Calculated properties

compound, space group, functional, computed minimum direct band gap [eV], density ρ [g cm⁻³]
Mg2CuLi3Se4, "I-42m, no. 121", HSE06 hybrid DFT, 2.86, 3.60